Simulation summary

SevenNet-l3i5 (machine-learned potential) run on monoclinic CsK2NaAu2As2 (Pm) (remark: doubtful: it relaxed to a cell whose proportions differ from the given one's by over 8%) finished: transverse speed of sound in a polycrystal = 0.934 km/s, elastic Debye temperature = 99.32 K
PET-OMat-S (machine-learned potential) run on orthorhombic Sc5PBi3As (Imm2) finished: transverse speed of sound in a polycrystal = 2.272 km/s, elastic Debye temperature = 260.6 K
MACE-MPA-0 (machine-learned potential) run on HfCr3Zn2N2 (Cm) finished: transverse speed of sound in a polycrystal = 2.810 km/s, elastic Debye temperature = 406.6 K
DFT-PBEsol run on triclinic Hf5ZrC3O2 (P1) finished: transverse speed of sound in a polycrystal = 3.208 km/s, elastic Debye temperature = 450.8 K
PET-OMAD-S (machine-learned potential) run on rhombohedral InGa5NP4As (R3) finished: transverse speed of sound in a polycrystal = 3.047 km/s, elastic Debye temperature = 374.6 K
DFT-PBEsol run on tetragonal Ta2Ti5WMo4 (I4/mmm) finished: transverse speed of sound in a polycrystal = 2.154 km/s, elastic Debye temperature = 288.2 K
PET-OMat-S (machine-learned potential) run on Au6In2BiSb3 (Pm) finished: transverse speed of sound in a polycrystal = 1.104 km/s, elastic Debye temperature = 128.5 K
DFT-PBEsol run on ZrCo4P2 (P42/mnm) finished: transverse speed of sound in a polycrystal = 3.811 km/s, elastic Debye temperature = 559.7 K
MACE-MPA-0 (machine-learned potential) run on ZrNbIr10 (C2/m) finished: transverse speed of sound in a polycrystal = 3.017 km/s, elastic Debye temperature = 404.3 K
PBEsol+D3(BJ) run on tetragonal AlGaTeSe4 (I-4) finished: transverse speed of sound in a polycrystal = 2.272 km/s, elastic Debye temperature = 259.4 K
DFT-PBEsol run on orthorhombic ordered Ta0.5Nb0.5Au2 (Cmmm) finished: transverse speed of sound in a polycrystal = 2.074 km/s, elastic Debye temperature = 270.7 K
EAM (force field) run on monoclinic Ti7FeCo5 (Cm) (remark: doubtful: it relaxed to a cell whose proportions differ from the given one's by over 8%) finished: transverse speed of sound in a polycrystal = 2.768 km/s, elastic Debye temperature = 380.6 K